Computed values

amorphous In2O3 (a-In2O3), O atom (bonded to 3 In; to 4 In without the defect; 1.90 Å from the defect) at an O vacancy (charge 0; the missing O was bonded to 3 In; nearest metals In at 1.9 Å, In at 2.0 Å, In at 2.3 Å, In at 2.5 Å and In at 3.4 Å) by LAK on r2SCAN geometries (remark: such values missed their lab check; a learned potential made the glass; it may ionize in a larger cell; includes a lasting rearrangement of the glass) → ¹⁷O quadrupole coupling C_Q (eQV_zz/h) 4.51 MHz
*Ir(CH2CHCH) → *Ir + *CH2CHCH on Ir(100) by optB88-vdW//rev-vdW-DF2 (remark: the same calculation in rev-vdW-DF2 missed its lab check) → energy barrier for the surface reaction from the adsorbed initial state 0.52 eV
amorphous 1:4:1 indium-gallium-zinc oxide, Ga atom (neighbours O at 1.84, 1.86 and 1.95 Å; H at 1.56 Å; nearest metal Zn at 2.81 Å; 1.56 Å from the defect) at an O vacancy holding two H (charge 0; as two H on metals; the missing O was bonded to 1 In, 1 Ga and 1 Zn; nearest metals Ga at 1.7 Å, Zn at 2.1 Å, In at 2.3 Å, Ga at 3.3 Å and Ga at 3.7 Å) by DFT (r2SCAN) (remark: such values missed their lab check; a learned potential made the glass; the sign means little, as η is near 1) → C_Q(⁷¹Ga) -21.6 MHz, EFG asymmetry parameter η 0.91
GaN(0001), with three Cl for every four top Ga atoms, etch step *GaCl + *N + HF(g) + H2O(g) → *GaCl-F + *N-H + H2O(g), where F is shared with Ga and Ga (HF splitting its H-F bond over GaCl and N, with H2O as the proton's relay), at a site where one N atom starts bonded to Ga at 1.93, Ga at 1.94, Ga at 1.95, Ga at 1.98 Å, 1.05 nm² cell by r2SCAN+rVV10 (remark: not checked against measurements; other bonds change too; the polar slab has an unscreened field; the product isn't quite the equation's) → ΔE_rxn (separated reactants → separated products) 0.41 eV, ΔE_rxn (separated reactants → adsorbed products, before desorption) -0.45 eV, reaction energy of the product desorption step 0.86 eV
an O vacancy near the interface of amorphous Al2O3 on bixbyite In2O3(001), 0.0 Å into the amorphous Al2O3 from interface 2, at a site bonded to 2 Al + 2 In, Fermi level at the VBM of bixbyite In2O3, against O2 molecules by DFT (r2SCAN) (remark: one site in one model; a nearby site is lower; a lower state of another sort isn't counted; not checked against measurements) → E^f (q = +1) 3.27 eV
hydroxylated monoclinic HfO2(-111), with 2.3 terminal OH and 2.3 bridging OH per nm², band of the Hf-O stretch of O bonded to Hf and Mo (mixed with the antisymmetric Hf-O stretch of O bonded to three Hf and Mo; Mo-O stretch of O bonded to three Hf and Mo; one mode per cell) at the reacting site before the step O-MoO2Cl* + H2O → O-MoO2(OH)* + HCl (earlier: MoO2Cl2 binds at O-H and loses Cl as HCl), 1.3 nm² cell by rev-vdW-DF2 (remark: such values missed their lab check in r2SCAN+rVV10; less sure, as it couples to atoms that were held) → band position (harmonic approximation) 491 cm⁻¹
the gas-phase abstraction Nb(N(CH3)2)5 + CH3 → Nb(CH3NCH2)(N(CH3)2)4 + CH4 by ωB97M-V//ωB97X-D3(BJ) → Eckart-barrier tunneling enhancement factor at the highest saddle point at 100 °C 3.6, Eckart-barrier tunneling enhancement factor at the highest saddle point at 200 °C 2.2, Eckart-barrier tunneling enhancement factor at the highest saddle point at 300 °C 1.7, Eckart-barrier tunneling enhancement factor at the highest saddle point at 400 °C 1.5
bare rutile GeO2(110), ordered monolayer of the phosphonic acid C6H7O3P (R-PO(OH)2 → RPO3H* + H*, R = phenyl, H* on a surface anion), 2.8 molecules per square nanometre, with 1 in the computational cell by rev-vdW-DF2 (remark: this kind of calculation missed its lab check; sensitive to the slab's thickness) → z_max(molecules) − z_max(uncoated surface), excluding H atoms 5.1 angstrom
H in-diffusion at the ferromagnetic Co(0001) surface, 14.7 at./nm² of adsorbed H (7 per simulation cell), weakest-bound atom migrating from the shallower (≤ 2.15 Å) to the deeper (2.15–4.3 Å) subsurface region, most stable site in each, others as surface spectators by RPBE on rescaled rev-vdW-DF2 geometries (remark: not checked against measurements) → overall energy barrier without zero-point correction 0.56 eV
(0001)-oriented α-Al2O3 with a hydroxylated surface (15.3 bridging OH sites/nm²), band of the rock of CH3 bonded to O (4 modes per cell) at the reacting site after the step O-H* + SiPh(OMe)3 → O-SiPh(OMe)2* + MeOH, 1.4 nm² per periodic cell by rev-vdW-DF2 (remark: not checked against measurements; the product may have lower forms) → integrated IR absorption intensity per cell, polarised along the surface normal 9.2 km/mol
reaction Ti(CH3CH(CH3)O)4* → Ti(CH3CH(CH3)O)3(CH3C(CH3)O)* + H* on Si-terminated C54-TiSi2(111) precovered with 8.8 Si per nm², slab cell with a surface area of 1.82 nm² by RPBE//rev-vdW-DF2 (remark: the barrier may be too high, as the path starts above the reactants' lowest state; the search may have missed a lower arrangement of the layer; the reactant is unbound in this method, so this means little) → energy barrier for the surface reaction from the adsorbed initial state 1.68 eV
bare Ti(0001), C atom (in C5HF4O2; bonded to 2 F and C; one of 2 alike) of reacted hexafluoroacetylacetone (enol) (split into C5HF4O2 (on Ti), 2 × F (on Ti) and H (on Ti)), coverage 0.84 per nm² by PBEsol ΔSCF on r2SCAN+rVV10 geometries (remark: its lab check passed, but had no case like this; other products may be lower) → C 1s binding energy (referenced to the Fermi level, calibrated to one measured line) 288.32 eV
tetragonal rutile stannic oxide, Au replacing Sn, charge 0, spin 1/2, about C2h symmetry, nucleus: O with 2 Sn at 2.01 to 2.02 Å and 1 Au at 2.20 Å, 2.2 Å from the atom with the most spin, mean of 2 alike by PBEsol on HSE06 geometries → ¹⁷O Fermi contact term -87.9 MHz, ¹⁷O anisotropic hfi parameter (A∥ − a)/2 -32.0 MHz, C_Q(¹⁷O) 7.68 MHz, spin-up minus spin-down electron count in the atom's Voronoi cell 0.208 electrons
otherwise unpassivated GaAs(110) surface, reaction CH3* + H* → CH4(g) (recombinative desorption) at two bonded surface atoms (Ga-CH3 and Sb-H), in-plane supercell area 1.35 nm² by RPBE//r2SCAN+rVV10 (remark: not checked against measurements) → reaction energy to the separated products -0.99 eV, E_rxn, adsorbed final state, no desorption -0.85 eV, E_des (product) -0.14 eV
the gas-phase protolysis SiCl2(NH2)2 + NH3 → SiCl(NH2)3 + HCl by transition-state theory with Eckart tunneling on ωB97M-V//ωB97X-D3(BJ) (remark: this method missed its lab check on rates) → log10 of the fraction of collisions leading to reaction at 100 °C (high-pressure limit) -6.3, log10 of the fraction of collisions leading to reaction at 200 °C (high-pressure limit) -5.9, log10 of the fraction of collisions leading to reaction at 300 °C (high-pressure limit) -5.7, log10 of the fraction of collisions leading to reaction at 400 °C (high-pressure limit) -5.6
interstitial O atom in the vicinity of the a-ZrO2/a-SiO2 interface, distance to interface 1 = 0.8 Å, in a-ZrO2, CN(O) = 2 at q = +2, CN(Zr) = 3 at q = -2 by HISS (remark: one site in one model; a metastable level in HSE06; the defect moves or rebonds away from this site; not converged with the cell's size; its depth differs with its charge; the same calculation in HSE06 missed its lab check) → (0/-1) charge transition level above the a-ZrO2 VBM 2.83 eV, (-1/-2) charge transition level above the a-ZrO2 VBM 1.63 eV
Cu [Fm-3m], cleavage through a sheet of Cd on Cu sites in the (100) plane, 3.92 Cd per nm² or 1 per 4 primitive cells of the plane, neutral cell, cut between atomic planes 1.79 Å apart by r2SCAN+rVV10 on r2SCAN geometries (remark: not checked against measurements) → relaxed work of separation W_sep (both surfaces combined) 3.39 J m-2
Sn–N bond cleavage in Sn(OH)3-NHSn(OH)3 (a cluster model of an oxidized tin nitride surface) by HF in aqueous solution, 3 added explicit waters, c(etchant) = 1 mol/L, via initial addition of the new group to the metal by ωB97M-V/C-PCM//B3LYP-D4 (remark: this method missed its lab check; the metal has fewer neighbors than in many solids, so may react far more easily than its film; the metal may hold too few waters; ωB97M-V's barriers on metals are below measured ones; forms with a further bridge, which can be much lower, were left out) → Gibbs free energy barrier at 25 °C (largest rise from the reactants or any preceding minimum) 69.3 kJ/mol, log10(k_Eyring/s⁻¹) per bond at 25 °C with 1 mol/L etchant 0.7
wurtzite AlN [P63mc], interstitial Al, net spin 0 μB at charge +3 and 1 μB at charge +2, in a metastable form at charge +2 by DD-r2SCAN (remark: one charge is never the lowest (negative U); one vibration describes it poorly; from an extrapolated curve; such values missed their lab check) → dimensionless Huang–Rhys coupling constant S for the defect relaxing in charge state +2 from its charge +3 geometry 48
Mn solute at the bcc Mo Σ17(530)[001] STGB, substituted for Mo, areal solute concentration 1.15 atoms/nm² by DFT-LDA (remark: the functionals differ on the solute's moment) → magnetic moment of the Mn solute 0.00 Bohr magnetons
the reaction CH3C(O)O* + O* → CH2C(O)O* + OH* on Rh(100) by harmonic transition-state theory on rev-vdW-DF2 (remark: this method missed its lab check on barriers) → log10 of the forward reaction rate per site in s⁻¹ at unit coverages and 200 °C 1.8, log10 of the forward reaction rate per site in s⁻¹ at unit coverages and 300 °C 3.3, log10 of the forward reaction rate per site in s⁻¹ at unit coverages and 400 °C 4.4, log10(k_rev/s⁻¹) at 300 °C, per site at unit coverages 4.9
Si vacancy plus added H near the amorphous SiO2/amorphous InGaZnO4 interface, 1.8 Å into the a-SiO2 from interface 1 by hybrid DFT (HSE06) (remark: one site in one model; includes a wider rearrangement of the stack; not checked against measurements) → hydrogen binding energy with respect to interstitial H 4.1 Å into amorphous SiO2 (positive = bound), Fermi level in the middle of the amorphous InGaZnO4 band gap 2.06 eV
activated complex for nitrogen diffusion into the (110) face of RuAl terminated by aluminum and ruthenium, N areal density 1.3 nm⁻², path endpoints: lowest-energy sites on the surface and up to 2.15 Å below it by rev-vdW-DF2 → Δz of N from the topmost clean-surface atoms (positive outward) 0.08 angstrom, nearest-neighbor N–Al distance 1.82 angstrom, nearest-neighbor N–Ru distance 1.86 angstrom, Bader charge of the nitrogen atom -1.31 e
bilayer of PtSSe (S-Pt-Se from the bottom) on PtSSe (Se-Pt-S from the bottom) in AcB CbA stacking, stacking sequence read from the bottom up, capital letters denote anions by rev-vdW-DF2 (remark: not checked against measurements) → energy of the valence band top measured from the vacuum level above -5.287 eV, E_CBM w.r.t. the vacuum above the top surface -4.515 eV
solid Bi2(Et)4, molecular crystal, space group P21/c, 2 formula units per primitive cell by r2SCAN+rVV10//rev-vdW-DF2 (remark: the same calculation in rev-vdW-DF2 missed its lab check on differences between like compounds; melting and decomposition are ignored) → decadic logarithm of the saturation pressure p_sat in Pa at 0 °C -2.0, decadic logarithm of the saturation pressure p_sat in Pa at 25 °C -0.3, decadic logarithm of the saturation pressure p_sat in Pa at 50 °C 1.1, decadic logarithm of the saturation pressure p_sat in Pa at 100 °C 3.3, temperature giving 1 Torr saturation vapor pressure over the solid 345 K
interstitial F at the coincidence interface of B20 CoSi(001) with TiN(001), one solute atom per 0.77 nm², matched at 4:9 surface cells, rotated by 0°, TiN strained by -2.4% and -2.4% by DFT (r2SCAN) (remark: this method missed its lab check; an idealized interface, with no sites tried inside the TiN; r2SCAN probably overstates its magnetism; may not be fully relaxed; the host has moments that may be an artifact; the interface was relaxed in a higher electronic state) → solute-induced change in the work of separation per solute atom in the Rice-Wang model, solute on the TiN side after fracture (negative = embrittling) -2.55 eV, solute effect on work of separation, ΔW_sep per unit area, solute on the TiN cleavage surface -0.53 J m-2
mixed Cl/F-terminated Ge(100)-(2×1), made from the one-Cl-per-dimer-atom surface by replacing 6.3 Cl per nm² with F, 1.28 nm² slab cell by RPBE//r2SCAN+rVV10 (remark: r2SCAN+rVV10 missed its lab check on level shifts) → vacuum level shift relative to the unmodified surface, referenced to the electrostatic potential deep in the slab 0.76 eV
H/Si(110) surface, H-covered everywhere but the reaction site, reaction SiHCl3(g) → SiHCl2* + Cl* (dissociative adsorption) at two top atoms that face each other across a trough (bare Si and bare Si), in-plane supercell area 1.25 nm² by rev-vdW-DF2//r2SCAN+rVV10 (remark: r2SCAN+rVV10 missed its lab check on barriers) → E_a from the adsorbed state 0.13 eV, saddle-point energy relative to the separated reactants -0.17 eV, reverse activation barrier E_a(rev) 2.06 eV, E_a,overall (largest energy increase from any state to a later one) 0.13 eV
TiN(001)/amorphous SiO2/TiN(001) with an excess of 1.7 O atoms nm⁻², O atom (bonded to 2 Si at 1.64 to 1.76 Å and 1 Ti at 2.17 Å; 3.0 Å from the defect's centre; 2.1 Å into the amorphous SiO2 from the electrode's outer plane) at H on O's site (2.0 Å into the amorphous SiO2 from the electrode's outer plane) in a stack by PBEsol ΔSCF on r2SCAN geometries (remark: atoms' shifts narrowly missed their lab check; one small model of the interface) → E_B(O 1s, with defect) − E_B(O 1s, same atom without defect) -0.74 eV, initial-state component of the O 1s CLS vs. the same atom in the defect-free cell -0.37 eV, ΔE_B^final(O 1s), screening term only, vs. the same atom without the defect -0.37 eV
β-Si3N4(0001) with 6.0 NH2 and 6.0 NH per nm², reaction N-SiHCl2* + NH2 → N-SiCl2* + NH3 (hydrogen abstraction by a radical; following N-H* + SiHCl3 → N-SiHCl2* + HCl; the grafted Si is bonded to one NH of the surface), 1.50 nm² cell by HSE06-D3(BJ)//r2SCAN+rVV10 → calculated gap between the highest occupied and lowest unoccupied levels of the unreacted thin slab (surface states included) 4.51 eV, E_HOMO (slab, vs. vacuum, before reaction) -5.45 eV, lowest unoccupied orbital energy of the unreacted slab on the vacuum scale -0.94 eV, calculated electronic gap of the thin slab model with its surface states in the TS structure 1.97 eV, calculated final-state band gap E_g of the thin slab (with surface states, without any gas-phase product) 2.57 eV, vacuum-aligned highest occupied eigenvalue of the slab in the final state without any gas-phase product -5.52 eV
Si-substituted GaAlAs2 (P-4m2, 1.56% of As atoms replaced, dopant density 3.4×10²⁰ cm⁻³), ordered alloy, neutral dopants in a periodic supercell, undoped r2SCAN lattice parameters, without SOC by TASK on r2SCAN geometries (remark: not checked against measurements) → doping-induced shift of the lowest VBM-derived level -0.324 eV, SW of the lowest VBM sublevel 11 %, doping shift ΔE_v of the second-lowest-energy component of the split VB edge 0.100 eV, spectral weight carried by the second-lowest component of the split valence band maximum 88 %
cubic scandium trialuminide (Al3Sc) [No. 221], random substitution of aluminum by sulfur, 4% of Al sites, equivalent to 2.9 per 100 total lattice sites, no thermal vibrations, isotropic average by LDA + Kubo-Greenwood on PBEsol geometries → ρ_0 39.4 uOhm cm, residual resistivity per unit defect concentration 14 μΩ cm per % of sites